DFT results

When a zinc-on-gallium substitution in Co-Ga-Sn compound CoGaSn (F-43m) (sublattice concentration 1/8) is calculated with GGA-PBEsol, the substitution energy is 0.38 eV.
We ran r²SCAN on an iridium-on-germanium substitution in cristobalite-type germanium(IV) oxide (P4₁2₁2) (sublattice concentration 1/8) (remark: doubtful) and found that its substitution energy is 5.45 eV.
When an iodine-on-selenium substitution (next to 4 Hg) in mercury zinc selenide (Hg₂ZnSe₃) (P3m1) (sublattice concentration 1/12) is calculated with GGA-PBEsol (remark: doubtful), the substitution energy is 0.26 eV.
When Si substituting for B in Li2B2S5 (Cmcm) (1 in 8) is calculated with PET-OMat-S (machine-learned potential), the substitution energy is 0.57 eV.
We ran r2SCAN+SOC on an antimony-on-tantalum substitution (site 4 of 4) in a sheet of tantalum tungsten selenide (Ta₄WSe₁₀) (sublattice concentration 1/8) (remark: doubtful: it includes the strain energy of another functional's geometry) and found that its substitution energy is 3.47 eV.
We ran HSE on a silicon-on-carbon substitution in magnesium hafnium carbide (MgHf₂C) (R3m) (sublattice concentration 1/7) and found that its substitution energy is 2.52 eV.
We ran r²SCAN on a zinc-on-copper substitution in Ba-Cu-Al compound BaCu₂Al₃ (Cmcm) (sublattice concentration 1/8) and found that its substitution energy is 0.27 eV.
When a silicon-on-gallium substitution (site 2 of 2) in Zn-Ga-Al compound ZnGa₄Al₅ (P-1) (sublattice concentration 1/20) is calculated with GGA-PBEsol, the substitution energy is 0.39 eV.
When Cd substituting for Na in Rb2NaAsF6 (Fm-3m) (1 in 4) is calculated with SCAN+rVV10 (remark: doubtful: it includes the strain energy of another functional's geometry), the substitution energy is 4.37 eV.
When a strontium-on-potassium substitution (3-fold site) in potassium niobium arsenide (K₇NbAs₄) (Pmn2₁) (sublattice concentration 1/14) is calculated with HSE, the substitution energy is -0.09 eV.
When an iodine-on-tellurium substitution (site 2 of 2) in ordered InTe₀.₅Se₀.₂₅S₀.₂₅ (R3m) (sublattice concentration 1/8) is calculated with HSE06+D3(BJ) (remark: doubtful: it includes the strain energy of another functional's geometry), the substitution energy is 0.64 eV.
We ran GAM on a tin-on-arsenic substitution (site 1 of 3) in barium gold copper arsenide (Ba₂AuCu₃As₄) (C222) (sublattice concentration 1/12) (remark: doubtful: it includes the strain energy of another functional's geometry) and found that its substitution energy is 0.09 eV.